Calculated properties

Compound; Space group; System; Functional; Remark; Result
Sn4SeS3; Pm; holes; HSE06 + SOC; -; "Seebeck coefficient at 600 K and a carrier concentration of 1e+18 cm⁻³ 540 uV/K; Seebeck coefficient at 600 K and a carrier concentration of 1e+19 cm⁻³ 341 uV/K; Seebeck coefficient at 600 K and a carrier concentration of 1e+20 cm⁻³ 144 uV/K; Seebeck coefficient at 600 K and a carrier concentration of 1e+21 cm⁻³ 64 uV/K"
Ba2TiGe2O8; P4bm; -; r2SCAN; has imaginary modes; "most negative vibrational frequency of the lattice -53 cm-1; maximum phonon wavenumber 942 cm-1; ωLO,max at Γ 935 cm-1"
monoclinic ferroelectric Sn2P2S6; -; -; r2SCAN; -; "hole polaron binding energy (Fröhlich model) 59 meV; large-polaron binding energy for electrons 50 meV"
Ba3Sn2O7; I4/mmm, #139; -; r2SCAN; -; "maximum phonon wavenumber 733 cm-1; ωLO,max at Γ 687 cm-1; arithmetic mean of the phonon frequencies 276 cm-1; Debye temperature from the mean phonon frequency 529 K; largest phonon band gap 39 cm-1; ZPVE 51.3 meV/atom"